{"formula": "ordered Sn0.125Si0.875C", "sg": "Pm, #6", "case": "neutral Si vacancy (site 4 of 7), 32-site supercell, all Δμ = 0 relative to the elemental phases", "xc": "r²SCAN+D3(BJ)", "remark": "doubtful: it includes the strain energy of another functional's geometry", "energy of formation [eV]": 7.21}
{"formula": "cadmium telluride CdTe", "sg": "P3m1, #156", "case": "neutral Cd vacancy, 36-atom supercell, Cd-rich conditions", "xc": "PET-OMat-S (machine-learned potential)", "energy of formation [eV]": 2.09}
{"formula": "sodium iron oxide NaFeO2", "sg": "C2/m, #12", "case": "neutral Na vacancy, 32-site supercell, all Δμ = 0 relative to the elemental phases", "xc": "SCAN", "remark": "doubtful: it includes the strain energy of another functional's geometry", "energy of formation [eV]": 2.77}
{"formula": "MgAgAs-type LuNiSb", "case": "neutral interstitial O, 24-site supercell, all Δμ = 0 relative to the elemental phases", "xc": "DFT (PBE)", "energy of formation [eV]": -1.33}
{"formula": "ZrSe3", "sg": "P21/m", "case": "neutral Zr vacancy, 32-atom cell, Zr-rich", "xc": "SevenNet-0 (machine-learned potential)", "remark": "doubtful: it includes the strain energy of another functional's geometry", "energy of formation [eV]": 5.34}
{"formula": "ordered Ge0.5Si2.5N4", "sg": "I-4, #82", "case": "neutral N vacancy (next to 3 Si), 28-site supercell, all Δμ = 0 relative to the elemental phases", "xc": "r2SCAN meta-GGA", "remark": "doubtful", "energy of formation [eV]": 5.68}
{"formula": "cadmium arsenide CdAs2", "sg": "I4_122, #98", "case": "neutral Cd vacancy, 24-atom supercell, Cd-rich conditions", "xc": "DFT (PBEsol)", "energy of formation [eV]": 2.01}
{"formula": "ordered GaTe0.5Se0.5", "sg": "P-6m2, #187", "case": "neutral Se-on-Te antisite, 32-site supercell, all Δμ = 0 relative to the elemental phases", "xc": "PET-OMat-S (machine-learned potential)", "remark": "doubtful: it includes the strain energy of another functional's geometry", "energy of formation [eV]": -0.64}
{"formula": "MoSSe", "sg": "P3m1, #156", "case": "neutral S vacancy (site 2 of 4), 36-site supercell, all Δμ = 0 relative to the elemental phases", "xc": "MACE-MPA-0+D3(BJ) (machine-learned potential)", "energy of formation [eV]": 3.11}
{"formula": "CGe3", "sg": "P6_3mc, #186", "case": "neutral Ge vacancy (next to 1 C), 32-atom supercell, Ge-rich conditions", "xc": "DFT (PBEsol)", "energy of formation [eV]": 0.10}
{"formula": "AsBGaP", "sg": "P3m1, #156", "case": "neutral P-on-B antisite, 36-site supercell, all Δμ = 0 relative to the elemental phases", "xc": "r2SCAN meta-GGA", "energy of formation [eV]": 1.09}
{"formula": "B3 CZr", "case": "neutral Zr interstitial, 32-atom supercell, C-rich conditions", "xc": "DFT (PBEsol)", "remark": "doubtful: it includes the strain energy of another functional's geometry", "energy of formation [eV]": 3.44}
{"formula": "ScGaAlN3", "sg": "P3m1", "case": "neutral Al vacancy (site 2 of 2), 36-atom cell, from the pure elements", "xc": "DFT (PBE)", "remark": "doubtful: a reported test of magnetic order or of stability may not show what is said of it", "energy of formation [eV]": 7.74}
{"formula": "ordered In0.75Ga0.25Se", "sg": "P3m1, #156", "case": "neutral Ga vacancy, 32-site supercell, all Δμ = 0 relative to the elemental phases", "xc": "DFT-LDA", "remark": "doubtful: it includes the strain energy of another functional's geometry", "energy of formation [eV]": 2.17}
{"formula": "CdHgSSe", "sg": "Pmm2, #25", "case": "neutral Se vacancy, 32-site supercell, all Δμ = 0 relative to the elemental phases", "xc": "MACE-MPA-0 (machine-learned potential)", "energy of formation [eV]": 1.72}
{"formula": "Nb-Co-Al compound NbCo2Al", "sg": "P4/mmm, #123", "case": "neutral Al-on-Co antisite, 32-site supercell, all Δμ = 0 relative to the elemental phases", "xc": "DFT (PBE)", "energy of formation [eV]": 0.40}
{"formula": "CuPt-ordered Ga2AsSb", "sg": "R3m", "case": "neutral As vacancy, 28-atom cell, from the pure elements", "xc": "DFT (PBEsol)", "energy of formation [eV]": 2.42}
{"formula": "As2GaIn2Sb", "sg": "P3m1, #156", "case": "neutral As interstitial, 36-site supercell, all Δμ = 0 relative to the elemental phases", "xc": "r²SCAN+rVV10", "remark": "doubtful: it includes the strain energy of another functional's geometry", "energy of formation [eV]": 2.43}
{"formula": "indium aluminum arsenide In5AlAs6", "sg": "P3m1, #156", "case": "neutral Al interstitial, 36-site supercell, all Δμ = 0 relative to the elemental phases", "xc": "rSCAN", "remark": "doubtful: it includes the strain energy of another functional's geometry", "energy of formation [eV]": 2.84}
{"formula": "ScCu3Se3", "sg": "R-3", "case": "neutral Sc vacancy, 28-atom cell, from the pure elements", "xc": "DFT (PBEsol)", "energy of formation [eV]": 4.04}
{"formula": "copper indium aluminum oxide Cu2InAlO4", "sg": "P2/m, #10", "case": "neutral Cu vacancy (site 1 of 2), 32-site supercell, all Δμ = 0 relative to the elemental phases", "xc": "PET-OMAD-S (machine-learned potential)", "energy of formation [eV]": 0.76}
{"formula": "ordered In0.25Ga0.75P", "sg": "R3m, #160", "case": "neutral interstitial H, 32-site supercell, all Δμ = 0 relative to the elemental phases", "xc": "DFT (PBE)", "energy of formation [eV]": 1.82}
{"formula": "NbZrCN", "sg": "P4/mmm", "case": "neutral N vacancy, 32-atom cell, from the pure elements", "xc": "TPSS", "remark": "doubtful: it includes the strain energy of another functional's geometry", "energy of formation [eV]": 2.97}
{"formula": "tantalum niobium oxide TaNbO5", "sg": "Pmc2_1, #26", "case": "neutral O vacancy (next to 1 Nb and 1 Ta), 28-site supercell, all Δμ = 0 relative to the elemental phases", "xc": "SevenNet-0 (machine-learned potential)", "energy of formation [eV]": 4.35}